DFT results

[r²SCAN] VFeF6 (space group No. 225), in the unit cell of FeNbF6 (remark: doubtful: the cells may be in different spin or electronic states, so their differences needn't come from the stated change): softest optical mode frequency at q = 0 (negative if unstable) = -957.1 cm-1
[PBEsol] BiIn2SbSe4 (space group No. 10), (001) plane strained biaxially by -0.8%: softest optical mode frequency at q = 0 (negative if unstable) = 40.51 cm-1
[PET-OMAD-S (machine-learned potential)] alpha-diplatinum silicide, (100) in-plane biaxial strain of +2.4%, no out-of-plane cell relaxation: softest optical mode frequency at q = 0 (negative if unstable) = 139.2 cm-1
[EAM (force field)] CoFeTa4 (space group No. 97): softest optical mode frequency at q = 0 (negative if unstable) = 71.09 cm-1
[r²SCAN] RbF2 (space group No. 139), +3% strain along the [100] axis, no transverse cell relaxation: softest optical mode frequency at q = 0 (negative if unstable) = 81.14 cm-1
[r²SCAN] Pb3O4 (space group Pbam), +1.5% uniaxial strain along [010]: softest optical mode frequency at q = 0 (negative if unstable) = 31.22 cm-1, average high-frequency dielectric constant = 5.878, n∞ (orientational average) = 2.425; vs lab value: unstrained Pb3O4 (minium): refractive index = 2.42 (at 589 nm, single listed value)
[PBEsol] SnGa2MgN4 (space group No. 25): softest optical mode frequency at q = 0 (negative if unstable) = 128.2 cm-1
[PET-OMat-S (machine-learned potential)] NiRu3Si2 (space group No. 115): softest optical mode frequency at q = 0 (negative if unstable) = 124.9 cm-1